Simulation summary

[PBEsol] L12 TaCo3 (Pm-3m): density of states within about 0.4 eV of the Fermi energy = 1.063 states/eV per atom